First-principles data

Formula & Symmetry & System & Method & Remark & Result \\
\hline
FeB-type YCu(102) slab & Pnma & - & r2SCAN meta-GGA & - & workfunction 3.21 eV \\
Sr$_7$Ag$_8$Mg(AsO$_4$)$_8$ & Cm & - & HSE06 hybrid DFT & - & calculated energy band gap 3.16 eV \\
SrMg5 & P63/mmc & (10-11) surface & r2SCAN meta-GGA & - & surface formation energy 0.65 J/m2 \\
ordered ZnSe$_{0.75}$S$_{0.25}$(11-20) slab & R3m & - & r2SCAN meta-GGA & - & ionization potential (IP) 6.03 eV \\
AgMg$_2$InS$_4$ & Cm & - & HSE06 hybrid DFT & - & calculated energy band gap 1.70 eV \\
LuZnGaO$_4$ & R3m & - & r2SCAN meta-GGA & - & total magnetic moment per atom 0.00 μB/atom \\
Ag$_2$ZnAl & Pmm2 & - & r2SCAN meta-GGA & - & total magnetic moment per atom 0.00 μB/atom \\
Sc$_3$Ni$_4$Ge$_4$ & Immm & - & r2SCAN meta-GGA & - & formation energy -0.77 eV per atom \\
ordered Tl$_3$Te$_{1.5}$S$_{0.5}$(31-1) slab & C2/m & - & r2SCAN meta-GGA & - & surface formation energy 0.17 J/m2 \\
copper aluminum telluride(102) slab & I-42d & - & r2SCAN meta-GGA & - & surface formation energy 0.45 J/m2 \\
1T-PtSe2 & P-3m1 & scheme: MBD-FI, parts: layers & HSE06+TS & - & interlayer binding energy at the HSE06+TS level 21.3 meV/Å^2 \\
La$_2$GaTe & Cmcm & neutral vacancy on the Ga sublattice (VGa), Ga-rich & r2SCAN meta-GGA & - & formation enthalpy 2.26 eV \\
In$_4$GeSe$_4$ & Pa-3 & Ni in an interstitial position (Ni$_\text{i}$) & the study of a defect (r2SCAN, against HSE06's band edges) & - & defect formation energy E$_f$ (E$_F$ at midgap, most favorable chemical potentials) 1.33 eV; interstitial formation energy at mid-gap (elemental reference) 0.80 eV \\
Rb$_2$K$_2$OCl$_2$ & I4/mmm & - & r2SCAN+rVV10 & - & crystallographic density D$_x$ 2.65 g cm⁻³; energy relative to competing phases 23 meV per atom; atomisation energy per atom 3.08 eV per atom \\
Li2C2N8·2H2O & P-1 & (101) surface & band alignment in G0W0 (on r2SCAN's bands) & - & G₀W₀ ionisation potential (IP) 8.95 eV; electron affinity χ of the lowest-energy surface from G_0W_0 1.62 eV \\
Cu$_8$In$_7$RhSe$_8$S$_8$ & C2 & - & r2SCANh & - & crystallographic density D$_x$ 5.37 g cm⁻³; energy relative to competing phases 52 meV per atom \\
HoNbB$_4$ & Pbam & - & RPBE & - & DFT (RPBE) adsorption energy for N* -1.37 eV \\
BiSb$_2$Te$_3$ & P-3m1 & - & r2SCAN+D4 & - & volume per atom 33.6 A^3/atom \\
orthorhombic chromium orthovanadate & - & - & HSE06 hybrid DFT & - & calculated direct band gap 3.96 eV \\
Sr16TiV7O32 & P4/mmm & - & r2SCAN+U & the magnetic order is undecided & maximum on-site magnetic moment 0.79 μ_B; μ_0M_s 0.02 T; ferromagnetic stabilization energy relative to the lowest competing magnetic order -56 meV per magnetic atom \\
Ti4MnSb2 & I4/mcm & - & r2SCAN meta-GGA & - & maximum on-site magnetic moment 2.36 μ_B; μ_0M_s 0.08 T; unsigned degree of spin polarisation at E$_F$ 52 %; ferromagnetic stabilization energy relative to the lowest competing magnetic order 31 meV per magnetic atom \\
HoCrO$_4$Cl & C2/m & - & r2SCAN+rVV10 & - & crystallographic density D$_x$ 4.83 g cm⁻³; energy relative to competing phases -39 meV per atom \\
SrMg$_2$Pd(130) slab & Cmcm & - & r2SCAN meta-GGA & - & workfunction 3.19 eV \\
La$_3$Cu$_{28}$ZrO$_{48}$ & Fmm2 & - & r2SCAN+U & - & formation energy -0.98 eV per atom \\